First-principles data

amorphous InGaZnO4 capped with amorphous SiO2, O atom (bonded to 2 In at 1.97 to 2.01 Å and 1 Zn at 1.98 Å; 3.7 Å from the defect's centre; 1.0 Å into the amorphous InGaZnO4 from the interface) at an O vacancy with added H (charge +2; spin moment 1 μB; 1.4 Å into the amorphous InGaZnO4 from the interface) in a stack / PBEsol ΔSCF on HSE06 geometries (remark: atoms' shifts narrowly missed their lab check; one small model of the interface; the mean of any spin-split line; includes a wider rearrangement of the stack; atoms move off their sites; the passivant doesn't stay bonded at the defect) / ΔEB(O 1s) relative to the same atom in the defect-free system: 0.29 eV
conversion of the ring substituent C(C)(CH2) to C(C)(CH) in adsorbed cyclo[C(C(C)(CH2))CCC(CH3)(O)CHCH] by O*, with formation of OH*, on Ru(10-11) / rev-vdW-DF2 (remark: this method missed its lab check) / transition-state energy relative to the separately adsorbed reactants: 1.80 eV
the aqueous equilibrium [Hf(OH)2(H2O)6]²⁺ + C2H4O2 ⇌ [Hf(C2H3O2)(OH)(H2O)4]²⁺ + 3 H2O, ligand, in any protonation state: acetate / ωB97M-V/SMD//B3LYP-D4 with 12 explicit outer waters plus a DLPNO-CCSD(T) correction found without them (remark: not checked against measurements, and ωB97M-V/SMD's mean absolute error on binding constants is 1.8 log units) / base-10 logarithm of the equilibrium constant at 25 °C: 5.9
bulk crystalline SrF2 in Fm-3m, etch reaction SrF2(s) + CH3OH(g) → SrF(OCH3)(g) + HF(g) / HSE06-D3(BJ)//r2SCAN+rVV10 (remark: only r2SCAN+rVV10 has a lab check's verdict) / overall reaction energy per removed atom: 5.26 eV
amorphous SiO2 film surface with an areal OH density of 4.1/nm², reaction [C2H3O2]* + AlMe2(OiPr) → Me* + [C2H3O2]AlMe(OiPr) (AlMe2(OiPr) = isopropoxodimethylaluminium) at a full inhibitor layer of acetic acid (bound by AcOH + OH* → C2H3O2* + H2O; 3.4 per nm²), less one molecule per cell,, 1.45 nm² surface unit cell / HSE06-D3(BJ)//r2SCAN+rVV10 (remark: not checked against measurements; one patch of a glass that a learned potential made; the slab has a lower form) / reaction energy from the separated reactants to the adsorbed products: -1.98 eV / reaction energy to the fully separated products, referenced to the separated reactants: -1.07 eV
tetragonal Al3Ti (titanium trialuminide) in I4/mmm, (100) facet, axes: 3.8 × 3.8 × 8.6 Å / optB88-vdW//rev-vdW-DF2 (remark: not checked against measurements) / surface energy: 1.84 J m-2
Si-doped m-Hf0.5Zr0.5O2 (space group P21/c), 3.12 cat.% Si, with uncompensated O vacancies at 3.12% of O sites, fully relaxed, single Zr16Hf15SiO62 SQS / r2SCAN+rVV10 / Born effective charge Z* of Si (average): 3.22 e / Born effective charge Z* of Hf (average): 5.32 e / Born effective charge Z* of Zr (average): 5.10 e / Born effective charge Z* of O (average): -2.65 e
In-Zn-O in the amorphous phase (In:Zn at. ratio 1:1), Zn atom (bonded to 4 O at 1.95 to 2.27 Å), quenched, defect-free, sample ID 4 / LAK on r2SCAN geometries (remark: such values missed their lab check; a learned potential made the glass) / ⁶⁷Zn quadrupolar coupling constant C_Q: 27.7 MHz